{"compound": "the gas-phase abstraction Si(CH3)3(N(CH3)2) + H → Si(CH3)3(N(CH2)(CH3)) + H2", "method": "PBE0-D3(BJ)//ωB97X-D3(BJ)", "molar reaction enthalpy ΔrH at T = 298 K [kJ mol⁻¹]": -50.6}
{"compound": "metathesis reaction MoCl5 + Al(CH3)3 → Mo(CH3)Cl4 + Al(CH3)2Cl in the gas phase", "method": "CCSD(T)//ωB97X-D3(BJ)", "remark": "not checked against measurements", "molar reaction enthalpy ΔrH at T = 298 K [kJ mol⁻¹]": -96.3}
{"compound": "gas-phase reaction Be(NEtMe)2 → BeH(NEtMe) + MeN=CHMe", "method": "r²SCAN-D4//PBE0-D3(BJ)", "remark": "not checked against measurements", "ΔH(298 K) of reaction [kJ mol⁻¹]": 173.0}
{"compound": "gas-phase reaction AsEt3 + NH3 → AsEt2(NH2) + C2H6", "method": "ωB97M-V//PBE0-D3(BJ)", "remark": "not checked against measurements", "ΔH(298 K) of reaction [kJ mol⁻¹]": -6.5, "ΔrG (298 K, 1 bar) [kJ mol⁻¹]": -10, "ΔrG (500 K, 1 bar) [kJ mol⁻¹]": -13, "ΔrG (700 K, 1 bar) [kJ mol⁻¹]": -17}
{"compound": "gas-phase reaction MoH(NMe2)3 → Mo(NMe2)2 + HNMe2", "method": "ωB97M-V//PBE0-D3(BJ)", "remark": "not checked against measurements; a ground state's spin is unsure", "ΔH(298 K) of reaction [kJ mol⁻¹]": 178.0, "ΔrG (298 K, 1 bar) [kJ mol⁻¹]": 130, "ΔrG (500 K, 1 bar) [kJ mol⁻¹]": 95, "ΔrG (700 K, 1 bar) [kJ mol⁻¹]": 62}
{"compound": "gas-phase reaction TiBr4 → TiBr3 + Br", "method": "RPBE//PBE0-D3(BJ)", "remark": "not checked against measurements", "enthalpy change for the reaction at 298 K [kJ mol⁻¹]": 312.6}
{"compound": "gas-phase reaction Rh(CH2CHCH2)3 → Rh(CH2CHCH2)2 + CH2CHCH2", "method": "ωB97M(2)//PBE0-D3(BJ)", "remark": "not checked against measurements; far from the other functionals", "enthalpy change for the reaction at 298 K [kJ mol⁻¹]": 260.1}
{"compound": "metathesis reaction IrCl(CO)3 + Al(CH3)3 → Ir(CH3)(CO)3 + Al(CH3)2Cl in the gas phase", "method": "r²SCAN-D4//ωB97X-D3(BJ)", "remark": "not checked against measurements", "molar reaction enthalpy ΔrH at T = 298 K [kJ mol⁻¹]": -56.9}